{"compound": "Ca6NbO8", "space_group": "I4/mmm, no. 139", "system": "neutral V_O (6-fold site), periodic cell with 30 atoms", "method": "MS1", "D(E) averaged from about 0.4 eV below to about 0.4 eV above E_F [states/eV per atom]": 0.419}
{"compound": "ScHfPd4Ga2", "space_group": "P-6m2", "system": "Zr substituting for Hf, 1 in 4", "method": "PBEsol", "D(E) averaged from about 0.4 eV below to about 0.4 eV above E_F [states/eV per atom]": 0.541}
{"compound": "B2 nickel monoaluminide", "space_group": "Pm-3m, no. 221", "system": "Ta_Ni, site fraction 1/16", "method": "HSE06", "D(E) averaged from about 0.4 eV below to about 0.4 eV above E_F [states/eV per atom]": 0.348}
{"compound": "Sr4Zn2AlSi5", "space_group": "P-6m2, no. 187", "system": "neutral Sr_i, periodic cell with 36 atoms", "method": "HSE06", "D(E) averaged from about 0.4 eV below to about 0.4 eV above E_F [states/eV per atom]": 0.285}